tetragonal thulium iron silicide (TmFe4Si2) (No. 136), (100) surface, thickness t = 3.5 Å
functional: DFT-PBEsol
density of states within about 0.2 eV of the Fermi energy: 1.903 states/eV per atom
spin polarization ratio near the Fermi energy: -66.66 %
largest on-site spin moment: 2.353 Bohr magnetons

monoclinic scandium indium selenide (Sc3In2Se6) (No. 12), (010) surface, thickness t = 11.5 Å
functional: DFT (LDA)
density of states within about 0.2 eV of the Fermi energy: 0.304 states/eV per atom

VPd2Cu intermetallic, (110) surface slab, ~8 Å thick, outermost Cu replaced by Li
functional: DFT-PBEsol
density of states within about 0.2 eV of the Fermi energy: 0.983 states/eV per atom

hexagonal Au2Cu intermetallic (No. 189)
functional: DFT-HSE06
density of states within about 0.2 eV of the Fermi energy: 0.227 states/eV per atom

cubic chromium metal (001) surface (No. 223), thickness t = 8.4 Å
functional: vdW-DF3-opt2
density of states within about 0.2 eV of the Fermi energy: 1.333 states/eV per atom

trigonal cobalt platinum oxide (CoPt2O6) (No. 162), (10-10) surface, thickness t = 13.2 Å
functional: DFT-r2SCAN
density of states within about 0.2 eV of the Fermi energy: 0.435 states/eV per atom
spin polarization ratio near the Fermi energy: -66.65 %
largest on-site spin moment: 2.890 Bohr magnetons

Hf3Nb2C3N2, (110) surface slab, thickness ≈ 9 Å, indices referred to the ordered cell
functional: DFT-PBEsol
density of states within about 0.2 eV of the Fermi energy: 0.289 states/eV per atom

Mg5TiIr6 (Immm), (001) surface, 6.5 Å film
functional: HISS
density of states within about 0.2 eV of the Fermi energy: 0.474 states/eV per atom

Y2Ag2Sn (P4/mbm), (100) surface, 15.2 Å film
functional: MS0
density of states within about 0.2 eV of the Fermi energy: 0.720 states/eV per atom

tetragonal Sc2Pd2Ag intermetallic (No. 127), (100) surface, thickness t = 14.7 Å
functional: HISS
remark: doubtful
density of states within about 0.2 eV of the Fermi energy: 0.586 states/eV per atom

hexagonal niobium ruthenium germanide (NbRuGe) (No. 187), (11-20) surface, thickness t = 10.6 Å
functional: MGGAC
density of states within about 0.2 eV of the Fermi energy: 0.715 states/eV per atom

tetragonal NbRu3Co2Al4 intermetallic (No. 99), (110) surface, thickness t = 8.5 Å
functional: HISS
density of states within about 0.2 eV of the Fermi energy: 0.317 states/eV per atom

MgAl2B6, (10-10) film, about 14 Å thick ({11-20} on the underlying hexagonal axes), with Ga for the outermost Al
functional: DFT-r2SCAN
density of states within about 0.2 eV of the Fermi energy: 0.164 states/eV per atom

PuB12 (Fm-3m), (001) surface, 3.7 Å film
functional: PBEsol+SOC
density of states within about 0.2 eV of the Fermi energy: 0.652 states/eV per atom
largest on-site spin moment: 4.221 Bohr magnetons
largest orbital moment magnitude on any atom: 1.633 Bohr magnetons

orthorhombic Ta5Ru6Pt intermetallic (No. 71), (001) surface, thickness t = 12.7 Å
functional: DFT-HSE06
density of states within about 0.2 eV of the Fermi energy: 0.436 states/eV per atom

HfTiNi2 (R-3m), (11-20) surface, 4.1 Å film
functional: DFT-PBEsol
density of states within about 0.2 eV of the Fermi energy: 1.182 states/eV per atom